compound  system  method  remark  dopant segregation energy ΔE<sub>seg</sub> from the middle of the film (negative when favoured) [eV per N]
isolated slab of 6 cation layers cleaved from bulk rutile GeO<sub>2</sub> (P42/mnm) along the (110) plane  2×1 cell, bare, doped with 2 N for O and 1 O vacancy per 36 Å² cell, dopants in the outermost cation layer  PBEsol on r2SCAN+rVV10 geometries  the same calculation in r2SCAN+rVV10 missed its lab check  -0.806
polar o-phase (Pca21) HfO<sub>2</sub> (100) film with 6 layers of metal ions and vacuum on both sides  polar axis c, 1×2 cell, bare, doped with 1 N for O and 1 F for O per 51 Å² cell, dopants in the outermost cation layer  LDA on r2SCAN+rVV10 geometries  the same calculation in r2SCAN+rVV10 missed its lab check; the doped film is only metastable with the dopants in the middle  -0.954